Calculated properties

Si(100)-2×1 slab with the dangling bond of every dimer atom saturated by one H, reaction Si-H* + Al(NMe2)3 → Si-Al(NMe2)2* + HNMe2 (ligand exchange on a hydrogen-ended surface), 1.18 nm² supercell / r2SCAN+rVV10 / change in the cell's outward dipole (at the transition state, from the surface before the step): 0.75 e Å / Hirshfeld charge of the reacting Si atom (at the transition state): -0.05 e / Hirshfeld charge of the reacting H atom (at the transition state): 0.01 e / Hirshfeld charge of the reacting Al atom (at the transition state): 0.54 e / Hirshfeld charge of the reacting N atom (at the transition state): -0.13 e / change in the cell's outward dipole (after the step, with any gaseous product gone, from the surface before the step): 0.24 e Å
α-cristobalite SiO2(101) with a single-silanol density of 4.9 nm⁻², reaction O-SiMe(NMe2)2* + H2O → O-SiMe(NMe2)(OH)* + HNMe2 (co-reactant's ligand exchange; following O-H* + SiMe(NMe2)3 → O-SiMe(NMe2)2* + HNMe2; the grafted Si is bonded to one O of the surface), 1.63 nm² supercell / r2SCAN+rVV10 / change in the cell's outward dipole (after the step, with any gaseous product gone, from the surface before the step): -0.23 e Å
(0001) surface of β-Si3N4 covered with NH2 (6.0 nm⁻²) and NH (6.0 nm⁻²), reaction N-H* + TiBr4 → N-TiBr3* + HBr (first ligand exchange), 1.50 nm² supercell / r2SCAN+rVV10 / change in the cell's outward dipole (after the step, with any gaseous product gone, from the surface before the step): -0.76 e Å